Computed values

tantalum disulfide (TaS2), two-dimensional (2D) nanosheet, 180°-twisted bilayer, S-on-S stacking; PBEsol; density of states within about 0.2 eV of the Fermi energy: 0.726 states/eV per atom
YAl2SiGe (No. 164), superlattice with 2/2 periodicity; PET-OMat-S (machine-learned potential); mean atomic volume: 20.6 Å³/atom
InGaAl2P4 (No. 160), superlattice with 2/2 periodicity; GFN1-xTB (tight binding); mean atomic volume: 22.7 Å³/atom
Fe2Sb2PS (No. 6); PBEsol; magnetization M: 0.18 Bohr magnetons per atom
MoTeSe (No. 160); PBE+D3(BJ); compression modulus: 53 GPa
CsAuTe (No. 51); PET-OMat-S (machine-learned potential) (remark: doubtful: it relaxed to a cell whose proportions differ from the given one's by over 8%); formation energy from the elements: -0.75 eV atom⁻¹
Ga4PAsBi2 (Cm); r2SCAN; ρ: 6.285 g/cc; average nearest-neighbor distance: 2.487 angstrom; lattice parameter a: 14.05 angstrom; unit-cell parameter b: 4.206 angstrom; c-axis length: 7.288 angstrom; ∠(a, c) of the conventional cell: 99.97 deg
MoWB4 (No. 164), superlattice with 4/4 periodicity; PW91 (remark: doubtful: it includes the strain energy of another functional's geometry); formation energy from the elements: -0.37 eV atom⁻¹
InSbTe3, sheet; PET-OMAD-S (machine-learned potential) (remark: doubtful: it includes the strain energy of another functional's geometry); formation energy from the elements: -0.16 eV atom⁻¹
Nb2MoWS2Se6 (Pm), 2 + 2 superlattice; rVV10; density of states within about 0.4 eV of the Fermi energy: 0.466 states/eV per atom
Cd2MnNiO4 (No. 156), superlattice with 2/2 periodicity; optB88-vdW (remark: not the ground state; doubtful: it includes the strain energy of another functional's geometry); formation energy from the elements: -1.16 eV atom⁻¹
SnS2, sheet, two layers, parallel, S over Sn; LDA; electron affinity χ: 5.72 eV